Calculated properties

SCAN+rVV10 gives Cd1 Pb4 Se1 Te4 (I4/mmm) a m_e* of 0.20 m_e.

r2SCAN gives Mg1 Ni2 Zr1 (P4/mmm) (P4/mmm configuration, 67% heteroatomic pairs) a V/N of 15.0 A^3/atom.

LDA predicts that Cd2 Fe3 Ga1 (P4/mmm) (remark: doubtful: it relaxed to a cell whose proportions differ from the given one's by over 8%) has an orbital moment of the most magnetic element of 0.076 μB, a Hill-averaged Poisson ratio of 0.333, a longitudinal wave velocity of the polycrystalline aggregate of 4.938 km/s, a polycrystalline transverse sound velocity of 2.471 km/s and a θ_D from the mean sound velocity of 346.9 K.

HSE06 gives Br3 Cs2 I2 In3 (C2/m) a heat of formation of -1.13 eV/atom.

LDA gives Ag1 Ba1 Bi1 Pd1 Sb1 (Pma2) (under an applied pressure of 6 GPa) a density of electronic states g(E) within roughly 0.4 eV on either side of the Fermi level of 0.372 states/eV per atom.

PBEsol gives Al3 Co2 Pt1 (P4/mmm) a heat of formation of -0.71 eV/atom.

LAK gives LaYAl2O6 (Imm2) (at 3 GPa) a calculated E_g^dir of 4.774 eV.

PBEsol gives Ge1 Mn2 Ni3 (P6_3/mmc) a density of electronic states g(E) within roughly 0.4 eV on either side of the Fermi level of 0.689 states/eV per atom, a spin polarization ratio near the Fermi energy of -23.02 %, an arithmetic mean of the Voigt and Reuss shear moduli of 77.34 GPa, an E_VRH of 201.2 GPa, a stiffness matrix element C11 of 281.5 GPa and a stiffness matrix element C12 of 90.10 GPa.

PBEsol predicts that In1 Pd1 Pt1 Y1 (P6_3mc) has a theoretical density of 10.65 g/cm³, a nearest-neighbor distance averaged over all atoms of 2.791 Å, a lattice parameter a of 4.534 Å, a unit-cell edge length c of 8.849 Å and a ⟨d_NN⟩ (Y site, 8-fold coordination) of 2.986 Å.

HSE06 predicts that La3 S7 Ta1 (Cmcm) has a calculated bandgap energy of 2.00 eV.

PBEsol predicts that Ga2 Lu6 N1 (Fm-3m) (remark: without LO-TO splitting) has a highest phonon wavenumber at q = 0 (without LO–TO splitting) of 439 1/cm.

PBEsol gives FePd7 (Fm-3m) (+1.5% biaxial strain in the (110) plane) a V/N of 14.5 A^3/atom.

r2SCAN gives F6 Mg1 Mn1 (Fm-3m) (AFM ↑↓↑↓) a total magnetic moment per atom of 0.00 μ_B/atom.

HSE12s+SOC predicts that SrPt2SbGe (P4/nmm) has a density of electronic states g(E) within roughly 0.2 eV on either side of the Fermi level of 0.391 states/eV per atom.

HSE06 predicts that Fe5 Ni1 Pt4 (P4/mmm) (under uniaxial strain of +1.5% in the [001] direction, other dimensions fixed) has a density of electronic states g(E) within roughly 0.2 eV on either side of the Fermi level of 0.360 states/eV per atom, a spin polarization ratio near the Fermi energy of -41.01 %, a largest single-site spin moment (m_max) of 3.535 μB and a stress along the uniaxial loading direction (positive for tension) of 4.155 GPa.

HSE06 gives Mg3 Tm1 (Pm-3m) (remark: doubtful: the run may have ended in a false, metastable or unconverged electronic or spin state) a total magnetic moment per atom of 0.42 μ_B/atom.